Calculated properties

formula & symmetry & functional & average volume per atom [Å^3/atom] \\
\hline
Mo2WTe6 & Cmcm & r²SCAN+rVV10 & 25.7 \\